NiAs-type titanium arsenide by optB88-vdW => density of states within about 0.2 eV of the Fermi level 0.848 states/eV per atom, mean Fermi velocity 2.810 10⁵ m/s
hexagonal GaGe5 [P-6m2] by DFT-PBEsol => density of states within about 0.2 eV of the Fermi level 0.450 states/eV per atom, Drude plasma energy (mean over directions) 11.17 eV, Drude plasma energy (in the basal plane) 11.44 eV, Drude plasma energy (along c) 10.62 eV, resistivity times mean free path, ρλ (mean over directions) 5.558 10⁻¹⁶ Ω m², resistivity times mean free path, ρλ (in the basal plane) 5.297 10⁻¹⁶ Ω m²
La2NiO2 [I4/mmm], on the lattice of La2NiN2 by DFT-PBEsol => density of states within about 0.2 eV of the Fermi level 0.501 states/eV per atom
Hf2MnRh [P4/mmm] by DFT-PBEsol => density of states within about 0.2 eV of the Fermi level 0.302 states/eV per atom, mean Fermi velocity 3.867 10⁵ m/s, shear modulus (Hill average) 79.92 GPa, Young's modulus (Hill average) 210.5 GPa, elastic constant C11 326.8 GPa, elastic constant C12 121.3 GPa
tetragonal PdCoTi4 [P4/mmm] by DFT-PBEsol => density of states within about 0.2 eV of the Fermi level 0.770 states/eV per atom, spin polarisation near the Fermi level 2.15 %, largest spin moment on one atom 0.512 μB
RhB [P63/mmc] by MS-PBEl => density of states within about 0.2 eV of the Fermi level 0.122 states/eV per atom
tetragonal TlTi2 [I4/mmm] by rSCAN => density of states within about 0.2 eV of the Fermi level 0.776 states/eV per atom, mean Fermi velocity 2.962 10⁵ m/s
tetragonal Ag3PdSc4 [P4/mmm] by AM05 => density of states within about 0.2 eV of the Fermi level 0.840 states/eV per atom